compound; space group; functional; result
rhombohedral AgC4K3N4; R3c; GGA-PBEsol; "shear modulus (Hill average) 4.81 GPa; Young's modulus (Hill average) 12.98 GPa; elastic constant C11 18.75 GPa; elastic constant C12 8.76 GPa; elastic constant C13 12.29 GPa"
La2LuO3; P-3m1; MACE-MPA-0 (machine-learned potential); lowest optical phonon at the zone centre (negative if imaginary) 64.93 cm⁻¹